calcium- and germanium-codoped wurtzite GaN, with 4.17% and 4.17% of cation sites occupied, respectively, single-domain, fully relaxed Ga<sub>44</sub>Ca<sub>2</sub>Ge<sub>2</sub>N<sub>48</sub> supercell, one special quasi-random structure / DFT (r2SCAN) (remark: not checked against measurements) / piezoelectric constant e33: 0.75 C/m² / piezoelectric constant e31: -0.40 C/m² / piezoelectric constant e15: -0.30 C/m² / piezoelectric constant e31,f of a clamped film: -0.60 C/m²
La,V-codoped polar orthorhombic HfO<sub>2</sub> (Pca2₁) with 3.12% La and 3.12% V on the cation sites, σ = 0, Hf<sub>30</sub>LaVO<sub>64</sub> SQS (one configuration), monodomain, direction 1 = longest axis, direction 3 = +P defined from the fluorite structure / r²SCAN+rVV10 (remark: not checked against measurements) / piezoelectric constant e33: -1.78 C/m² / piezoelectric constant e31: -2.61 C/m² / piezoelectric constant e32: -1.80 C/m² / piezoelectric constant e15: -0.43 C/m² / piezoelectric constant e24: 0.63 C/m²
Ba,W-codoped polar orthorhombic Hf<sub>0.5</sub>Zr<sub>0.5</sub>O<sub>2</sub> (Pca2₁) with 6.25% Ba and 6.25% W on the cation sites, σ = 0, Hf<sub>14</sub>Zr<sub>14</sub>Ba<sub>2</sub>W<sub>2</sub>O<sub>64</sub> SQS (one configuration), monodomain, direction 1 = longest axis, direction 3 = +P defined from the fluorite structure / DFT (r2SCAN) (remark: not checked against measurements) / piezoelectric constant e33: -2.25 C/m² / piezoelectric constant e31: -3.55 C/m² / piezoelectric constant e32: -2.33 C/m² / piezoelectric constant e15: -0.59 C/m² / piezoelectric constant e24: 0.65 C/m²
polar orthorhombic (Pca21) Hf<sub>0.75</sub>Zr<sub>0.25</sub>O<sub>2</sub> with Ca on 6.25% of the cation sites and compensating vacancies on 3.12% of the O sites, σ = 0, Hf<sub>23</sub>Zr<sub>7</sub>Ca<sub>2</sub>O<sub>62</sub> SQS (one configuration), monodomain, direction 1 = longest axis, direction 3 = +P defined from the fluorite structure / DFT-PBEsol (remark: not checked against measurements) / piezoelectric constant e33: -1.12 C/m² / piezoelectric constant e31: -1.00 C/m² / piezoelectric constant e32: -1.40 C/m² / piezoelectric constant e15: -0.16 C/m² / piezoelectric constant e24: 0.60 C/m²